SevenNet-l3i5+D3(BJ) (machine-learned potential) gives an atomically thin sheet of ordered BiSbSe1.5Te1.5 (Cm, No. 8) (2-layer) an energy of cleavage of 0.44 J m-2.
PBE+D3(BJ) predicts that an atomically thin sheet of tetradymite-type Sb2SeTe2 (1 layer thick) has an energy of cleavage of 0.45 J m-2.
PBE+D3(BJ) predicts that an atomically thin sheet of B4N3P (R-3m, No. 166) (1 layer thick) has an energy of cleavage of 0.28 J m-2.
DFT-LDA predicts that a sheet of SnCuO2 (P4mm) (1 layer) has an energy of cleavage of 0.43 J m-2.